PBE0-D3(BJ)/SMD//B3LYP-D4 run on aqueous SiF3-OSiH3 + F⁻ reaction (Si–O cleavage, SiO2 cluster model), 4 additional explicit H₂O, etchant at 1 mol L⁻¹, associative reaction path (remark: this method missed its lab check; the change with temperature is unreliable) finished: log₁₀(k_TST/s⁻¹) per bond (80 °C, [etchant] = 1 M) = 7.3
r2SCAN-D4/SMD//B3LYP-D4 run on Si–O bond-breaking reaction of H3PO4 with the titanium silicate cluster SiF3-OTi(OH)3 in water, 3 additional explicit H₂O, etchant at 1 mol L⁻¹, associative reaction path (remark: this method missed its lab check; the change with temperature is unreliable; the vibrations don't confirm a saddle; the metal has fewer neighbors than in many solids, so may react far more easily than its film; the metal may hold too few waters; forms with a further bridge, which can be much lower, were left out) finished: log₁₀(k_TST/s⁻¹) per bond (80 °C, [etchant] = 1 M) = 6.1, log₁₀(k_TST/s⁻¹) per bond (160 °C, [etchant] = 1 M) = 5.6
r2SCAN-D4/SMD//B3LYP-D4 run on breaking of the Ga-O bond in a cluster model of Ga2O3, GaCl2(H2O)-OGa(OH)2(H2O), on reaction with H3PO4 in the aqueous phase, microsolvated by 3 extra waters, 1 mol/L etchant, metal binds the entering ligand first (remark: this method missed its lab check; the change with temperature is unreliable; a structure keeps a stray imaginary mode; the metal has fewer neighbors than in many solids, so may react far more easily than its film; the metal may hold too few waters; ωB97M-V's barriers on metals are below measured ones; forms with a further bridge, which can be much lower, were left out) finished: log₁₀(k_TST/s⁻¹) per bond (80 °C, [etchant] = 1 M) = 7.7, log₁₀(k_TST/s⁻¹) per bond (160 °C, [etchant] = 1 M) = 8.6
r2SCAN-D4/SMD//B3LYP-D4 run on HF2⁻ attack, with NH4⁺, on the Si-Si bond of Si(OH)F-Si in water, at an edge site of a ten-atom Si cluster capped with H that models a Si(100) surface, 3 additional explicit water molecules, 1 M preassociated etchant, associative pathway (remark: this method missed its lab check; the change with temperature is unreliable) finished: log10 k (Eyring, per bond, k in s⁻¹, 80 °C, 1 M preassociated etchant) = 4.6
ωB97M-V/C-PCM//B3LYP-D4 run on aqueous cleavage of the Si-O bond of Si(OH)2-O in the ring Si(OH)2O(SiH2O)2 (a cluster model of strained SiO2) by HO2⁻ (keeping its O-O bond), 3 additional explicit H₂O, etchant at 1 mol L⁻¹, associative reaction path (remark: this method missed its lab check; the change with temperature is unreliable) finished: log₁₀(k_TST/s⁻¹) per bond (80 °C, [etchant] = 1 M) = 5.4
LC-ωPBE-D3(BJ)/SMD//B3LYP-D4 run on aqueous cleavage of the Si-Si bond of Si(OH)3-SiH2PH2 (a cluster model of phosphorus-doped silicon) by HF, 3 additional explicit H₂O, etchant at 1 mol L⁻¹, associative reaction path (remark: this method missed its lab check; the change with temperature is unreliable) finished: log₁₀(k_TST/s⁻¹) per bond (80 °C, [etchant] = 1 M) = -2.1
ωB97M-V/C-PCM//B3LYP-D4 run on aqueous-phase hydrolysis of the Hf-O linkage by water in the Hf(OH)3-OHf(OH)3 cluster representing HfO2, +6 explicit H2O, pure H2O, hydrolysis (remark: this method missed its lab check; the change with temperature is unreliable; the metal has fewer neighbors than in many solids, so may react far more easily than its film; the metal may hold too few waters; ωB97M-V's barriers on metals are below measured ones; forms with a further bridge, which can be much lower, were left out) finished: lg(k/s⁻¹) per bond from Eyring theory in pure H2O at 80 °C = 6.6, lg(k/s⁻¹) per bond from Eyring theory in pure H2O at 160 °C = 7.8
PBE0-D3(BJ)/SMD//B3LYP-D4 run on F⁻-induced Ge-Si bond rupture with NH4⁺ present in the GeH3-SiH3 cluster model of SiGe in aqueous media, explicit solvation by 3 extra waters, 1 molar etchant in preassociated form, direct channel, not via an adduct (remark: this method missed its lab check; the change with temperature is unreliable; rough, as its top isn't a saddle; ωB97M-V's barriers for Ge and SiGe are far above those from measured etch rates) finished: log10 k (Eyring, per bond, k in s⁻¹, 80 °C, 1 M preassociated etchant) = -13.2
ωB97M-V/C-PCM//B3LYP-D4 run on HF2⁻-induced Si–Si bond breaking in water at SiH-Si underneath the dimer of the H-passivated Si9 cage mimicking Si(100), 3 additional explicit H₂O, etchant at 1 mol L⁻¹, associative reaction path (remark: this method missed its lab check; the change with temperature is unreliable) finished: log₁₀(k_TST/s⁻¹) per bond (80 °C, [etchant] = 1 M) = -4.5
PBE0-D3(BJ)/SMD//B3LYP-D4 run on aqueous Si–N bond cleavage in Si(NH2)2F-N(SiH3)2 (Si3N4 cluster model) by H2O with the assistance of NH3, 3 additional explicit H₂O, etchant at 1 mol L⁻¹, associative reaction path (remark: this method missed its lab check; the change with temperature is unreliable; probably overstates the barrier, as another protonated group would leave first; ωB97M-V's Si-N barriers are far below those from measured etch rates) finished: log₁₀(k_TST/s⁻¹) per bond (80 °C, [etchant] = 1 M) = 2.1
PBE0-D3(BJ)/SMD//B3LYP-D4 run on aqueous cleavage of the Si-H bond of Si(OSiH3)2(SiH3)-H (a cluster model of silicon's native oxide) by acid hydrolysis with H3O⁺, extra explicit H2O: 3, etchant: 1 mol/L, pathway: direct, no adduct (remark: this method missed its lab check; the change with temperature is unreliable; probably too high, as the hydronium must stay beside the bond) finished: log₁₀(k_TST/s⁻¹) per bond (80 °C, [etchant] = 1 M) = -5.8, log₁₀(k_TST/s⁻¹) per bond (160 °C, [etchant] = 1 M) = -4.1
DLPNO-CCSD(T)/CBS//B3LYP-D4 plus ωB97M-V/SMD solvation run on the aqueous oxidation of the Si-H bond of SiH3-H by peracetic acid with HF, 3 further explicit waters, etchant at 1 mol/L, its parts already together, one-step oxidation (remark: this method missed its lab check; the change with temperature is unreliable) finished: log10 k (Eyring, per bond, k in s⁻¹, 80 °C, 1 M preassociated etchant) = -8.5
LC-ωPBE-D3(BJ)/SMD//B3LYP-D4 run on Si-H bond breaking by aqueous HF2⁻ etchant on silicon (SiH(SiH3)(OH)-H cluster model), 3 additional explicit H₂O, etchant at 1 mol L⁻¹, associative reaction path (remark: this method missed its lab check; the change with temperature is unreliable) finished: log₁₀(k_TST/s⁻¹) per bond (80 °C, [etchant] = 1 M) = 2.3
LC-ωPBE-D3(BJ)/SMD//B3LYP-D4 run on scission of the Si-O bond of SiF-O by HF in aqueous solution, at a corner of the Si6O9 prism cluster (a model of SiO2), on the edge joining its two triangular faces, with H on all other corners, 3 additional explicit H₂O, etchant at 1 mol L⁻¹, associative reaction path (remark: this method missed its lab check; the change with temperature is unreliable) finished: log₁₀(k_TST/s⁻¹) per bond (80 °C, [etchant] = 1 M) = 3.9
ωB97M-V/C-PCM//B3LYP-D4 run on the aqueous cleavage of the Si-O bond of Si(OH)3-OSi(OSiH3)3 (a cluster model of SiO2) by OH⁻, 3 further explicit waters, etchant at 1 mol/L, associative path (remark: this method missed its lab check; the change with temperature is unreliable) finished: log₁₀(k_TST/s⁻¹) per bond (80 °C, [etchant] = 1 M) = 6.7
r2SCAN-D4/SMD//B3LYP-D4 run on aqueous cleavage of the Si-Si bond of SiHF-Si on an edge of a ten-atom silicon cage capped with H, as on a (100) face (a cluster model of silicon), by water (helped by NH3), 3 additional explicit H₂O, etchant at 1 mol L⁻¹, associative reaction path (remark: this method missed its lab check; the change with temperature is unreliable) finished: log₁₀(k_TST/s⁻¹) per bond (80 °C, [etchant] = 1 M) = 7.2